1. a Si dangling bond (backed by three C) with added Cl near the interface of SiO2 on the polar faces of 4H-SiC, 0.8 Å into the 4H-SiC from interface 1, the Si face, (0001), of 4H-SiC against SiO2: HSE (remark: one site in one model; shallow levels aren't counted; a lower structure may be missing) energetically favored charge state across the whole 4H-SiC bandgap 0.00 e